Simulation summary

As measured, AlAsO4 (trigonal, P3121) has a density of 3.25 g/cm³ (298 K). With r2SCAN meta-GGA, we obtain for AlAsO4 (Cmcm) a density of 4.39 g/cm³, an energy above competing phases of 34 meV/atom and a cohesive energy of 5.11 eV/atom.
Calculations on PaGe2 (Cmmm) with r2SCAN meta-GGA yield a density of 9.83 g/cm³, an energy above competing phases of -38 meV/atom, a cohesive energy of 5.16 eV/atom and a states at Fermi level of 0.99 per eV per atom.
With r2SCAN meta-GGA, we obtain for Sc7YO8 (Fm-3m) a density of 4.87 g/cm³, an energy above competing phases of 133 meV/atom, a cohesive energy of 6.52 eV/atom and a states at Fermi level of 0.46 per eV per atom.
With r2SCAN meta-GGA, we obtain for Se2S (C2) a density of 3.68 g/cm³, an energy above competing phases of 22 meV/atom and a cohesive energy of 2.65 eV/atom.
With r2SCAN meta-GGA, we obtain for Cu6Zn2Al (Cmmm) a density of 8.20 g/cm³, an energy above competing phases of 8 meV/atom, a cohesive energy of 3.45 eV/atom and a states at Fermi level of 0.29 per eV per atom.
With r2SCAN+U, we obtain for V2AlO4 (I4_1/amd) a density of 4.53 g/cm³ and a states at Fermi level of 0.116 per eV per atom.
With r2SCAN meta-GGA, we obtain for AlNa2K3Ge2S8 (P1) a density of 2.36 g/cm³, an energy above competing phases of 28 meV/atom and a cohesive energy of 3.63 eV/atom.
Experimentally, DyBO3 (L-DyBO3 (vaterite-type, L-YBO3 structure)) has a density of 6.68 g/cm³. Calculations on DyBO3 (R-3c) with r2SCAN meta-GGA yield a density of 6.20 g/cm³ and an energy above competing phases of 44 meV/atom.
With r2SCAN+rVV10, we obtain for Cs2GeCl2F2 (Pnma) a density of 3.79 g/cm³, an energy above competing phases of 40 meV/atom and a cohesive energy of 3.75 eV/atom.
With r2SCAN+U, we obtain for NiErO3 (P2_1/c) a density of 8.78 g/cm³ and an energy above competing phases of -21 meV/atom.
With r2SCAN meta-GGA, we obtain for Fe3Hf (P6_3/mmc) a density of 10.28 g/cm³, an energy above competing phases of 41 meV/atom, a cohesive energy of 5.24 eV/atom and a states at Fermi level of 0.47 per eV per atom.
With GGA-PBEsol, we obtain for Ni4La7SrSe8S8 (Cm) a density of 6.06 g/cm³, an energy above competing phases of 45 meV/atom and a states at Fermi level of 0.46 per eV per atom.
With r2SCAN+U, we obtain for CuLaO3 (C2/m) a density of 5.86 g/cm³, an energy above competing phases of 155 meV/atom and a states at Fermi level of 0.41 per eV per atom.
With r2SCAN meta-GGA, we obtain for LaMg7Al5 (Imm2) a density of 2.71 g/cm³, an energy above competing phases of 26 meV/atom, a cohesive energy of 2.73 eV/atom and a states at Fermi level of 0.40 per eV per atom.
Calculations on Zn5(CN2)4(OH)F (Imm2) with r2SCAN+rVV10 yield a density of 3.40 g/cm³ and a cohesive energy of 4.65 eV/atom.
Measurements on Ti2O3 (trigonal, R-3c) find a density of 4.6 g/cm³. Calculations on Ti2O3 (Fddd) with r2SCAN+U yield a density of 4.32 g/cm³ and an energy above competing phases of 82 meV/atom.